First-principles data

| compound | case | theory | remark | interatomic distance from Ce averaged over its first nearest neighbors (1NN) [angstrom] | shortest Ce nearest-neighbor distance [angstrom] | maximum nearest-neighbour distance of Ce [angstrom] | deviation of the cerium position from the ideal site [angstrom] | magnetic moment per dopant atom [μB] | ⟨dNN⟩ of the replaced atom in the pure host [angstrom] |
|---|---|---|---|---|---|---|---|---|---|
| Ce-substituted beta-Ga2O3 (C2/m, Ga-site fraction 1.67%, dopant concentration 6.3×10²⁰ cm⁻³) | q = 0 dopants repeated periodically, site bonded to 6 O, r2SCAN lattice constants of the undoped host, Cₛ site symmetry | r²SCAN | not checked against measurements | 2.293 | 2.205 | 2.387 | 0.25 | 0.76 | 1.998 |